According to r²SCAN+rVV10, a surface Si atom (bonded to Si and 2 Ge, and to F of the adsorbate; 0.4 Å below the adsorbate-free surface's top heavy atom; one of 2 alike) beside reacted XeF2 (split into Xe (with no bond to the surface) and 2 × F (on Si)) on bare Si0.5Ge0.5(100), with buckled dimers (p(2×2)) (coverage 0.82 per nm²) (remark: one random arrangement of the alloy; other products may be lower) has an interatomic distance between bonded Si atoms of 2.36 Å, a Si-Ge bond length (min) of 2.42 Å, a distance from Si to its farthest bonded Ge neighbor of 2.51 Å and a bond length between surface Si and adsorbate F of 1.62 Å.